{"formula": "rhombohedral GaAl7As4Sb4", "sg": "R3, No. 146", "case": "neutral aluminum antisite on the antimony site (next to 4 Al), 32 atoms per supercell, pure elements as reference", "xc": "MACE-MPA-0 (machine-learned potential)", "E_f [eV]": 1.30}
{"formula": "triclinic Ta2VIr3Rh3Co3", "sg": "P-1, No. 2", "xc": "r²SCAN", "v_t (polycrystal) [km s⁻¹]": 3.389, "Θ_D (elastic) [K]": 471.8}
{"formula": "TiTaRu4Al2", "sg": "P4/mmm", "case": "neutral Al vacancy (site 2 of 2), 32-atom cell, from the pure elements", "xc": "LDA", "remark": "doubtful: it includes the strain energy of another functional's geometry", "E_f [eV]": 5.54}
{"formula": "Zr4TiO5", "sg": "C2/m", "xc": "r²SCAN", "enthalpy of mixing ΔH_mix from the C2/m end members TiO and ZrO [meV/atom]": 24.65}
{"formula": "monoclinic MgZrNb2O8", "sg": "P2, No. 3", "case": "neutral niobium-site vacancy (site 2 of 2), 48 atoms per supercell, pure elements as reference", "xc": "r²SCAN", "E_f [eV]": 18.12}
{"formula": "tetragonal CuGa4AlTe8", "sg": "P-42m, No. 111", "case": "substitutional indium on the gallium site, site fraction 1/8", "xc": "GLLB-SC", "calculated largest gap near E_F [eV]": 0.837, "calculated energy of the lowest unoccupied state relative to the highest occupied state [eV]": 0.837}
{"formula": "ZrCu2In", "sg": "Fm-3m", "case": "(110) surface, 6.7 Å film", "xc": "r2SCAN+SOC", "E_vac − E_F [eV]": 4.45}
{"formula": "monoclinic WMo3Se2Te6", "sg": "Cm, No. 8", "case": "neutral tungsten antisite on the molybdenum site (site 2 of 3), 24 atoms per supercell, pure elements as reference", "xc": "SevenNet-l3i5 (machine-learned potential)", "remark": "doubtful: it includes the strain energy of another functional's geometry", "E_f [eV]": 0.48}
{"formula": "trigonal SrLaIr2Ga2", "sg": "P-3m1, No. 164", "xc": "SevenNet-0 (machine-learned potential)", "cell volume per atom [Å3/atom]": 23.7}
{"formula": "trigonal Si4CGe3", "sg": "P3m1, No. 156", "case": "(11-20) face, 7.4 Å thick film", "xc": "HSE06", "calculated direct gap E_g,dir [eV]": 1.101}
{"formula": "TiV2Ta3Ge3", "sg": "Amm2", "xc": "MACE-MPA-0 (machine-learned potential)", "incompressibility [GPa]": 191}
{"formula": "Ru2AuAl3", "sg": "P4/mmm", "case": "(110) surface, 10.9 Å film", "xc": "HSE06", "remark": "doubtful", "E_vac − E_F [eV]": 4.80}
{"formula": "monoclinic Y2Pd2Cu3", "sg": "C2/m, No. 12", "xc": "SG4", "N(E) within ~0.2 eV of E_F [states/eV per atom]": 0.497}
{"formula": "monoclinic ScSbO4", "sg": "P21/c, No. 14", "xc": "HSE06", "median photon energy of the optical transitions [eV]": 10.23}
{"formula": "TiTaCu", "sg": "P4/nmm", "xc": "PBEsol", "remark": "without LO-TO splitting", "highest Γ-point phonon frequency [1/cm]": 259}
{"formula": "monoclinic Ti3MoS4Se2Te2", "sg": "Cm, No. 8", "xc": "vdW-DF", "calculated band-gap energy [eV]": 0.00}